r2SCAN run on hafnium zirconium oxide (HfZrO4) (Pc), C_{O}, on the O site with 2 Hf + 2 Zr neighbours at a mean 2.19 Å, net spin 1 μB at charge +5 and 0 μB at charge +4 (remark: it has rearranged away from the named sites; one charge is never the lowest (negative U); an unsure charge correction; a lower structure may be missing; the host also self-traps holes; such barriers missed their lab check, and real ones can be far lower) finished: classical barrier to hole trapping by the defect in charge state +4, from configuration-coordinate curves = 0.03 eV, nonradiative hole capture barrier in the Marcus approximation, charge state +4 before capture = 0.03 eV
PBE0-D3(BJ) on r2SCAN+rVV10 geometries run on amorphous Y2O3, reaction Y-O + HBr → Y-Br + H-O of one molecule with one Y-O bond, at one 2.21 Å bond picked as typical, with the attacked Y bonded to 6 O, and the leaving O to 4 Y at angles of 100°, 104° and 123° to the bond (remark: a learned potential made the glass; the molecule falls apart with no barrier; the attacked bond doesn't fully break) finished: calculated zone-centre energy gap of the cell at the product geometry = 5.77 eV
rev-vdW-DF2 run on the reaction Ru(dmpd)2* → Ru(dmpd)* + dmpd* on Ru(0001) precovered with 7.5 O per nm², 1.59 nm² cell, dmpd: 2,4-dimethylpentadienyl (remark: the barrier may be far too high, as the path may not begin at the reactant's lowest pose; DFT didn't follow the whole path; the saddle is mainly another motion than the bond's breaking) finished: r(Ru···C) of the scissile bond in the transition structure = 2.23 Å, abs(ν_imag) at the TS, rigid slab = 98 cm⁻¹, transition-state net Bader charge of the adsorbate = 0.45 e, E_ZPE(TS) − E_ZPE(IS) = -0.19 eV
r2SCAN run on Si dangling bond (backed by three Si) with added SH near the interface of SiO2 on Si0.75Ge0.25(001) strained to Si, 0.8 Å into the Si0.75Ge0.25 from interface 2 (remark: one site in one model; shallow levels aren't counted; a lower structure may be missing; its depth differs with its charge) finished: thermodynamically stable charge state for all Fermi levels in the Si0.75Ge0.25 gap = 0.00 e
HSE06-D3(BJ)//r2SCAN+rVV10 run on adsorbate-free InP(111)A in its (2×2) phase, reaction GaCH3(g) → GaCH3* (adsorption of a growth species), 1.80 nm² cell (remark: not checked against measurements) finished: adsorption energy E_ads (negative if bound) = -2.32 eV
r2SCAN + harmonic transition-state theory run on VSi2 (P6222), B migration by the interstitial mechanism, in the fastest direction, along [001], under 1 bar each of B2H6 and H2, as if the solution stayed dilute and no compound formed (remark: not checked against measurements; reaching this path from the most stable site may cost more) finished: common logarithm of the permeability coefficient in atoms per metre per second at 100 °C = -22.0, common logarithm of the permeability coefficient in atoms per metre per second at 400 °C = 0.2
r2SCAN+rVV10 run on a-SiO2 slab carrying 1.4 free OH per nm² of surface, etch step (*O)3Si(OH) + HF(g) → (*O)2SiF(OH) + *OH (HF breaking the Si-O back bond, with a neighbouring group of the surface as the proton's relay), at the Si that starts bonded to O at 1.62, O at 1.64, O at 1.64 and O at 1.66 Å, whose 1.64 Å bond breaks, 1.45 nm² cell (remark: one patch of a glass that a learned potential made; one site of one small amorphous model; other bonds change too; the surface is metastable, as it has a lower form) finished: d(Si–F) of the new bond in the product = 1.58 Å, O-H bond length of the shorter new bond in the product structure = 0.96 Å, O-H bond length formed in the reaction, product geometry, longer of two = 0.96 Å
PBEsol ΔSCF on r2SCAN geometries run on 4H-SiC (P63mc), Ti on Si's site next to interstitial F, 4H polytype, charge -1, on the Si site with 4 C at 1.89 to 1.90 Å, atom: F with 2 Si at 1.88 Å, 1 Ti at 1.92 Å and 6 C at 2.26 to 2.34 Å, part of the defect (remark: such values missed their lab check, which had only other elements) finished: F 1s core-level binding energy shift relative to substitutional F on the C site in charge state +1 = -2.57 eV
harmonic transition-state theory on rev-vdW-DF2 run on Ti(CH3)Cl3* → Ti(CH2)Cl3* + H* on Cl-precovered, Al-terminated Al3Ti(110) (10.0 Cl/nm²), 1.4 nm² cell (remark: this method missed its lab check on clean surfaces' barriers; the surface itself rearranges; an adsorbed state may be short-lived; the layer has a lower arrangement that the search missed; the layer rearranges into a higher form than its reference, and a lower one may exist; may include a further rebuilding of the surface; a lower path may have been missed; may be too fast, as any rise to the separated fragments isn't counted) finished: base-10 logarithm of the forward reaction rate constant in s⁻¹ at 200 °C = -11.2, base-10 logarithm of the forward reaction rate constant in s⁻¹ at 300 °C = -7.3, base-10 logarithm of the forward reaction rate constant in s⁻¹ at 400 °C = -4.5
r2SCAN+rVV10 run on Si(100)-(2×1), with one F on each dimer atom, C atom (bonded to 3 H and Al; one of 2 alike) of intact adsorbed AlMe2Cl, coverage 0.85 per nm² (remark: at best metastable, as a reacted form is lower) finished: bonded C–H distance = 1.09 Å, bonded C–Al distance = 1.93 Å, Δz above the uppermost heavy atom of the adsorbate-free surface = 2.8 Å
(RPA+rSE)@PBEsol//r2SCAN+rVV10 run on initially bare α-MoO3(010), after adsorbing 5.4 HF per nm², reaction HF(g) → HF(surface, split or whole), 1.29 nm² cell (remark: not checked against measurements; a rebuilt layer, which a real surface needn't reach; rSE may overbind here; the slab may be too thin) finished: average reaction energy from zero to this coverage = -0.59 eV
HSE06 on r2SCAN geometries run on amorphous indium-zinc oxide (2:1 In:Zn), In atom (bonded to 6 O; 2.68 Å from the defect) at interstitial H (charge +1; as a hydroxyl; nearest metals Zn at 2.3 Å, In at 2.6 Å, In at 2.7 Å, In at 2.7 Å and In at 2.8 Å) (remark: such values missed their lab check, which had only other elements; a learned potential made the glass; the structure isn't a minimum in HSE06) finished: C_Q (e²qQ/h) of ¹¹⁵In = -162 MHz